DFT results

formula, case, functional, "d_min(Ru–Te), q = +2 [Å]", off-centre displacement of the Ru atom at charge +2 [Å], "d_min(Ru–Te), q = +1 [Å]", off-centre displacement of the Ru atom at charge +1 [Å], "d_min(Ru–Te), q = 0 [Å]", off-centre displacement of the Ru atom at charge 0 [Å]
sphalerite-type cadmium telluride, Ru_{Cd}, DD-RSH-CAM, 2.52, 0.08, 2.71, 0.03, 2.75, 0.03